First-principles data

Pca2_1 ZrO2 (110) slab in vacuum (8 cation layers), polar axis along c, clean surfaces / LDA on r²SCAN+rVV10 geometries (remark: not checked against measurements) / surface energy per unit area (mean of both faces) 1.72 J/m² / ΔE_tot w.r.t. the bulk P21/c phase 539.6 meV per cation / relative energy of the parent bulk polymorph, referenced to bulk monoclinic P21/c 40.1 meV per cation / magnitude of the vacuum-level step across the film 0.00 eV
antipolar Pbca HfO2 (001) slab in vacuum (6 cation layers), 2 O replaced with 2 NH per face per 52 Å² surface unit cell, indices based on a 10.0 × 5.2 × 5.0 Å unit cell / LDA on r²SCAN+rVV10 geometries (remark: not checked against measurements) / surface energy per unit area (mean of both faces, relative to the crystal and free NH3 and H2O at 0 K) 2.34 J/m² / ΔE vs. bulk m-phase (P21/c) and free NH3 and H2O at 0 K 661.9 meV per cation / relative energy of the parent bulk polymorph, referenced to bulk monoclinic P21/c 28.9 meV per cation / energy of reaction of the bare film with NH3 to release H2O, per O replaced by NH (exothermic if negative) 0.528 eV
unsupported 8-cation-layer Hf0.5Zr0.5O2 (112) slab cleaved from the tetragonal P42/nmc phase, indexing basis (a, b, c) = (3.6, 3.6, 5.2) Å, interleaved Hf and Zr planes, ε_∥ = +3% (biaxial), both faces bare / r²SCAN on r²SCAN+rVV10 geometries (remark: not checked against measurements; it may have no barrier to the lower form; only metastable) / surface energy per unit area (mean of both faces, relative to the equally strained crystal) 1.65 J/m² / excess energy over the strain-free bulk monoclinic polymorph (P21/c) 651.0 meV per cation / magnitude of the vacuum-level step across the film 0.00 eV